Q: What does DFT-PBEsol give for a neutral vacancy on the oxygen sublattice (next to 1 Si) in Zr2GeSiO8 (space group No. 82) (24-site supercell)?
A: The avg. 1NN radial relaxation around the defect (+ outward, − inward) is -0.206 Å and the maximum host-atom displacement is 0.208 Å.

Q: What does DFT-PBEsol give for a neutral vacancy on the fluorine sublattice in Cd2NF (space group No. 166) (28-site supercell)?
A: The avg. 1NN radial relaxation around the defect (+ outward, − inward) is 0.025 Å and the maximum host-atom displacement is 0.139 Å.

Task: estimate the rev-vdW-DF2 result for a neutral Sb vacancy (site 1 of 2) in GeSb2SeTe3 (space group R3m) (28-atom cell).
Answer: avg. 1NN radial relaxation around the defect (+ outward, − inward) -0.029 Å and maximum host-atom displacement 0.205 Å

Task: estimate the PBE+D3(BJ) result for a neutral vacancy on the hafnium sublattice (site 1 of 3) in ZrHf3Se8 (space group No. 10) (24-site supercell).
Answer: avg. 1NN radial relaxation around the defect (+ outward, − inward) -0.058 Å and maximum host-atom displacement 0.115 Å

Task: estimate the PBE+D3(BJ) result for a neutral vacancy on the sulfur sublattice (site 2 of 8) in Sn2ZrHfS8 (space group No. 156) (36-site supercell).
Answer: avg. 1NN radial relaxation around the defect (+ outward, − inward) 0.035 Å and maximum host-atom displacement 0.692 Å

Q: What does DFT-r2SCAN give for a neutral vacancy on the arsenic sublattice (site 5 of 5) in Al5InPAs5 (space group No. 8) (36-site supercell)?
A: The avg. 1NN radial relaxation around the defect (+ outward, − inward) is -0.183 Å and the maximum host-atom displacement is 0.933 Å.

Q: What does DFT-PBEsol give for a neutral vacancy on the yttrium sublattice (site 3 of 3) in GaSc2Y3N6 (space group No. 156) (36-site supercell)?
A: The avg. 1NN radial relaxation around the defect (+ outward, − inward) is 0.173 Å and the maximum host-atom displacement is 0.187 Å.

Q: What does DFT-PBEsol give for a neutral germanium antisite on the silicon site (site 1 of 2) in GeSi3O8 (space group No. 5) (24-site supercell)?
A: The avg. 1NN radial relaxation around the defect (+ outward, − inward) is 0.119 Å and the maximum host-atom displacement is 0.159 Å.

Q: What does DFT-PBEsol give for a neutral vacancy on the aluminum sublattice (site 3 of 3) in Al5LiO8 (space group No. 53) (28-site supercell)?
A: The avg. 1NN radial relaxation around the defect (+ outward, − inward) is 0.173 Å and the maximum host-atom displacement is 0.249 Å.

Task: estimate the DFT (LDA) result for a neutral aluminum antisite on the indium site in AlInN2 (space group No. 122) (32-site supercell).
Answer: avg. 1NN radial relaxation around the defect (+ outward, − inward) -0.187 Å and maximum host-atom displacement 0.190 Å

Task: estimate the DFT-PBEsol result for a neutral vacancy on the aluminum sublattice in AlGaIn2Sb4 (space group No. 6) (32-site supercell).
Answer: avg. 1NN radial relaxation around the defect (+ outward, − inward) -0.404 Å and maximum host-atom displacement 0.513 Å

Q: What does DFT-PBEsol give for a neutral O vacancy (site 2 of 3) in ZnSiO3 (space group P-1) (30-atom cell)?
A: The avg. 1NN radial relaxation around the defect (+ outward, − inward) is -0.159 Å and the maximum host-atom displacement is 0.550 Å.

Q: What does DFT-PBE give for a neutral arsenic antisite on the phosphorus site (site 2 of 3) in Nb6AsP5 (space group No. 5) (36-site supercell)?
A: The avg. 1NN radial relaxation around the defect (+ outward, − inward) is 0.043 Å and the maximum host-atom displacement is 0.049 Å.

Q: What does DFT-PBE give for a neutral vacancy on the arsenic sublattice (site 1 of 3) in Ga2SbAs (space group No. 156) (36-site supercell)?
A: The avg. 1NN radial relaxation around the defect (+ outward, − inward) is -0.191 Å and the maximum host-atom displacement is 0.527 Å.

Task: estimate the DFT (LDA) result for a neutral vacancy on the selenium sublattice in strontium monoselenide (space group No. 225) (32-site supercell).
Answer: avg. 1NN radial relaxation around the defect (+ outward, − inward) 0.006 Å and maximum host-atom displacement 0.008 Å

Task: estimate the DFT-r2SCAN result for a neutral vacancy on the oxygen sublattice (next to 2 Ti) in TiNbSr2O6 (space group No. 123) (30-site supercell).
Answer: avg. 1NN radial relaxation around the defect (+ outward, − inward) 0.045 Å and maximum host-atom displacement 0.112 Å

Q: What does DFT-PBEsol give for a neutral N vacancy in WN (space group P63mc) (36-atom cell)?
A: The avg. 1NN radial relaxation around the defect (+ outward, − inward) is -0.114 Å and the maximum host-atom displacement is 0.194 Å.

Q: What does DFT-PBE give for a neutral In-on-Ga antisite (next to 1 As and 3 Sb) in In3Ga2Sb2As3 (space group Cm) (30-atom cell)?
A: The avg. 1NN radial relaxation around the defect (+ outward, − inward) is 0.134 Å and the maximum host-atom displacement is 0.142 Å.

Task: estimate the PBE+D3(BJ) result for a neutral vacancy on the bismuth sublattice in Bi2SnSb2Te7 (space group No. 164) (36-site supercell).
Answer: avg. 1NN radial relaxation around the defect (+ outward, − inward) -0.076 Å and maximum host-atom displacement 0.182 Å

Q: What does rev-vdW-DF2 give for a neutral vacancy on the chromium sublattice (site 1 of 2) in chromic chloride (space group No. 153) (24-site supercell)?
A: The avg. 1NN radial relaxation around the defect (+ outward, − inward) is 0.077 Å and the maximum host-atom displacement is 0.160 Å.

Task: estimate the DFT-PBEsol result for a neutral vacancy on the silicon sublattice (site 1 of 4) in GeSi2C3 (space group No. 8) (36-site supercell).
Answer: avg. 1NN radial relaxation around the defect (+ outward, − inward) 0.103 Å and maximum host-atom displacement 0.205 Å

Q: What does DFT-PBEsol give for a neutral In-on-Al antisite (site 2 of 2) in In3GaAl2N6 (space group P3m1) (36-atom cell)?
A: The avg. 1NN radial relaxation around the defect (+ outward, − inward) is 0.204 Å and the maximum host-atom displacement is 0.216 Å.

Task: estimate the DFT-PBEsol result for a neutral niobium antisite on the vanadium site in VNb2Si6 (space group No. 21) (36-site supercell).
Answer: avg. 1NN radial relaxation around the defect (+ outward, − inward) 0.042 Å and maximum host-atom displacement 0.056 Å

Q: What does DFT-PBE give for a neutral vacancy on the nitrogen sublattice (site 8 of 8) in Al2GaInN4 (space group No. 8) (32-site supercell)?
A: The avg. 1NN radial relaxation around the defect (+ outward, − inward) is -0.047 Å and the maximum host-atom displacement is 0.232 Å.

Task: estimate the DFT-PBEsol result for a neutral In vacancy in InGaAlSb3 (space group Imm2) (30-atom cell).
Answer: avg. 1NN radial relaxation around the defect (+ outward, − inward) -0.456 Å and maximum host-atom displacement 0.496 Å

Q: What does DFT-PBE give for a neutral molybdenum antisite on the scandium site in Mo4TaSc (space group No. 216) (24-site supercell)?
A: The avg. 1NN radial relaxation around the defect (+ outward, − inward) is -0.009 Å and the maximum host-atom displacement is 0.015 Å.

Task: estimate the DFT-PBE result for a neutral palladium antisite on the iron site in L10 iron palladium (space group No. 123) (biaxially strained by +1.2% in the (001) plane, cell of 32 atoms).
Answer: avg. 1NN radial relaxation around the defect (+ outward, − inward) 0.031 Å and maximum host-atom displacement 0.044 Å

Q: What does DFT-PBE give for a neutral vacancy on the phosphorus sublattice (site 2 of 3) in Nb4AsP3 (space group No. 8) (24-site supercell)?
A: The avg. 1NN radial relaxation around the defect (+ outward, − inward) is 0.019 Å and the maximum host-atom displacement is 0.047 Å.

Q: What does DFT (LDA) give for a neutral Ga-on-As antisite (site 2 of 4) in AlGaAs2 (space group Cm) (32-atom cell)?
A: The avg. 1NN radial relaxation around the defect (+ outward, − inward) is 0.021 Å and the maximum host-atom displacement is 0.072 Å.

Task: estimate the DFT-PBEsol result for a neutral vacancy on the potassium sublattice (site 2 of 2) in Ca2K3SbO6 (space group No. 70) (24-site supercell).
Answer: avg. 1NN radial relaxation around the defect (+ outward, − inward) 0.051 Å and maximum host-atom displacement 0.194 Å

Task: estimate the DFT-r2SCAN result for a neutral vacancy on the oxygen sublattice (site 4 of 4) in Zn5Mg3O8 (space group No. 44) (32-site supercell).
Answer: avg. 1NN radial relaxation around the defect (+ outward, − inward) -0.124 Å and maximum host-atom displacement 0.324 Å

Q: What does DFT-r2SCAN give for a neutral vacancy on the aluminum sublattice in Al3GaMg2O8 (space group No. 166) (28-site supercell)?
A: The avg. 1NN radial relaxation around the defect (+ outward, − inward) is 0.192 Å and the maximum host-atom displacement is 0.255 Å.